First-principles data

L11 PtCu (R-3m) by r2SCAN -> phonon resistivity ρph perpendicular to c at T = 300 K 2.851 μΩ cm, 300 K lattice-scattering resistivity along c 4.928 μΩ cm, λe-ph 0.157, mean free path of electrons at 300 K 27.88 nm
Cu, under uniaxial strain of +2% in the [111] direction by PBE+D3 -> (ρλ)_ab 6.576 10⁻¹⁶ Ω m², (ρλ)_c 6.636 10⁻¹⁶ Ω m², strain energy 2.656 meV/atom, σ (uniaxial, tension positive) 3.939 GPa